According to r2SCAN + SOC + Boltzmann transport with a constant relaxation time, SrNi2Al9 (space group No. 191) (structure optimized with r2SCAN) (remark: the same calculation in r2SCAN missed its lab check on Hall coefficients for a constant mean free path; the mean Hall coefficient's sign depends on the scattering that is assumed) has an ordinary weak-field Hall coefficient at 295 K (negative if electron-like) (field along a) of 5.00 ×10⁻¹⁰ m³/C, an ordinary weak-field Hall coefficient at 295 K (negative if electron-like) (field along c) of 1.07 ×10⁻¹⁰ m³/C and an ordinary weak-field Hall coefficient at 295 K (negative if electron-like) (averaged over directions) of 3.69 ×10⁻¹⁰ m³/C.